Simulation summary

formula  functional  remark  result
Ti3AlC2(0001) on PtSb(10-10)  r2SCAN+rVV10  -  work of separation 3.33 J/m²; shortest distance across 2.67 Å; contact potential 0.0118 eV
VTc(110) on BiF3(100), lattice match 2  r2SCAN+rVV10  this method failed a lab check: work of separation  work of separation 1.63 J/m²